## O interstitial in amorphous In-Zn-O (In:Zn = 5:1), at a site where it rests at charge 0 as a peroxide ion, with O bonded to Zn at 2.05 Å, In at 2.30 Å, In at 2.37 Å, and O bonded to In at 2.12 Å, In at 2.23 Å, In at 2.39 Å, Fermi level at the conduction band minimum, against ½O2
HSE06 (relaxed in HSE06) results
remark: a learned potential made the glass; not checked against measurements, and a related check on crystals missed; one site in one model
formation energy (charge 0): 1.12 eV
formation energy (charge -2): -0.04 eV

## tungsten at the coincidence-lattice interface between the (110) face of Mo and the (001) face of TiN, most stable site, one solute atom per 0.84 nm², matched at 12:10 surface cells, rotated by 26.2°, TiN strained by -1.9% and -4.1%
r²SCAN results
remark: an idealized interface, with no sites tried inside the TiN
shortest W-Mo distance from the solute: 2.72 Å
Bader charge of the W solute: -0.14 e
Voronoi volume of the W solute: 16.2 Å³

## Ti-site Ta dopant at a head-to-tail 90° domain wall on the (101) plane of tetragonal PbTiO$_{3}$, charge +1, defect at (0.5, 0.5, 0.5) of the non-polar parent's cell, one defect per 89 Å² of wall
r2SCAN on r2SCAN+rVV10 geometries results
remark: not checked against measurements; a lower bound
barrier for the same area of wall without the defect: 0.047 eV

## a-Si$_{3}$N$_{4}$ with 4.3 NH$_{2}$/nm² and 4.3 NH/nm², O atom (in C2F3O2; bonded to C, and to Si of the surface) of reacted CF3COOH (split into C2F3O2 (on Si) and H (on N)), coverage 0.86 per nm²
r2SCAN+rVV10 results
remark: one small patch, and a learned potential made the glass; the surface is metastable, as it has a lower form; other products may be lower
bond length O-C: 1.31 Å
bond length O-Si (to the surface): 1.73 Å
height above the adsorbate-free surface's top heavy atom: 0.0 Å

## fcc Cu Σ5 (210)[001] symmetric tilt grain boundary with N segregant, interstitial, 1.17 solute atoms per nm²
PBEsol + Landauer transport results
remark: the same calculation in r2SCAN missed its lab check on pure metals' clean boundaries
specific resistance added to the clean boundary's: 0.185 fΩ m²
specific resistance: 0.325 fΩ m²
mean electron reflection probability: 27.3 %
Landauer conductance per area: 0.8425 ×10¹⁵ S/m²

## N on O's site in amorphous In-Ga oxide (In:Ga = 2:1), at an O site originally bonded to Ga at 1.85 Å, In at 2.17 Å, In at 2.18 Å, Ga at 2.23 Å
HSE results
remark: a learned potential made the glass; not checked against measurements, and a related check on crystals missed; the RPA puts such levels lower in energy; one site in one model
transition level below conduction band (+1/-1): 0.62 eV

## a-SiO$_{2}$ slab with 4.1 surface OH per nm², Hf(NO3)4 adsorbed, 1.45 nm² cell
transition-state theory on optB88-vdW//r2SCAN+rVV10 results
remark: not checked against measurements; one patch of a glass that a learned potential made; the slab has a lower form
Arrhenius activation energy of molecular desorption (250 °C): 1.60 eV
log10 of the rate constant of molecular desorption in s⁻¹ (150 °C): 1.6
log10 of the rate constant of molecular desorption in s⁻¹ (250 °C): 5.3
log10 of the rate constant of molecular desorption in s⁻¹ (350 °C): 7.7
log10 of the rate constant of molecular desorption in s⁻¹ (450 °C): 9.5

## one F atom replacing one O atom in amorphous Ga-Zn oxide (Ga:Zn atomic ratio 5:1), at an O site originally bonded to Ga at 1.83 Å, Ga at 1.86 Å, Ga at 1.93 Å
HSE results
remark: a learned potential made the glass; not checked against measurements; one site in one model; the ion has left its site, so it's more like an interstitial near a neutral vacancy
transition level below conduction band (+1/-1): -0.16 eV

## InGaZnO$_{4}$ in the amorphous state, In atom (neighbours O at 2.06, 2.09, 2.11, 2.17 and 2.18 Å; nearest metal Ga at 2.91 Å; 2.55 Å from the defect) at interstitial H (charge +1; as a hydroxyl; nearest metals In at 2.6 Å, In at 2.6 Å, In at 2.8 Å, Ga at 3.3 Å and In at 3.3 Å)
r²SCAN results
remark: not checked against measurements; a learned potential made the glass; without the cell's charged background, about 0.2 eV higher per unit of positive charge; with the core hole its sign may differ
initial-state In 1s binding-energy shift (relative to its element's mean in the defect-free film): 0.01 eV
initial-state In 1s binding-energy shift (relative to the same atom without the defect): 0.42 eV

## the reaction MoO2(NH2)* → MoO2* + NH2* on Mo/N-terminated β-Mo2N(001)
harmonic transition-state theory on RPBE//rev-vdW-DF2 results
log10 of the forward rate constant in s⁻¹ (200 °C): 5.9
log10 of the forward rate constant in s⁻¹ (300 °C): 7.2
log10 of the forward rate constant in s⁻¹ (400 °C): 8.1
log10 of the backward rate constant in s⁻¹ (300 °C, per site at unit coverages): 7.4

## splitting of an adsorbed Si$_{2}$ molecule into 2 Si adatoms on Mo(321)
rev-vdW-DF2 results
Si-Si distance in the transition state (breaking bond): 3.84 Å
magnitude of the transition state's imaginary frequency (rigid slab): 90 cm-1
net Bader charge on the adsorbate in the transition state: -0.75 e
zero-point correction to the forward barrier: -0.01 eV

## gas-phase DEA channel GeH(OH)$_{3}$ + e⁻ → GeH(OH)$_{2}$⁻ + OH
PBE0-D3(BJ)//ωB97X-D3(BJ) results
remark: not checked against measurements
thermochemical threshold energy at 0 K: 2.52 eV